Calculated properties

When the reaction Mo(C6H6)(CO)3(g) + 3/2 (CH3)2NNH2(g) → Mo(s) + C6H6(g) + 3/2 HN(CH3)2(g) + 3/2 CO2(g) + 3/2 HCN(g) is calculated with r2SCAN+rVV10//rev-vdW-DF2 (remark: this method missed its lab check, putting depositions too far uphill), the ΔEel for the reaction is -0.34 eV, the reaction free energy ΔG(T = 200 °C, pi = 1 bar for each gas) is -2.54 eV, the reaction free energy ΔG(T = 300 °C, pi = 1 bar for each gas) is -2.96 eV and the reaction free energy ΔG(T = 400 °C, pi = 1 bar for each gas) is -3.38 eV.